Computed values

a-InGaZnO₄ at a low density of 5.53 g/cm³, In atom (with a share of the trapped electrons; neighbours O at 2.15, 2.22, 2.32 and 2.33 Å; nearest metal In at 2.92 Å; 2.92 Å from the defect) at interstitial H (charge -1; as a hydroxyl; nearest metals In at 2.5 Å, In at 2.7 Å, Zn at 2.7 Å, In at 2.7 Å and In at 2.9 Å) by LAK on r²SCAN geometries (remark: such values missed their lab check, which had only other elements; a learned potential made the glass; metals trap two of the electrons, and in HSE06 such forms are almost never as stable as charge +1; includes a lasting rearrangement of the glass) → nuclear quadrupole interaction constant C_Q(¹¹⁵In) -280 MHz, asymmetry ηQ of the quadrupole coupling tensor 0.24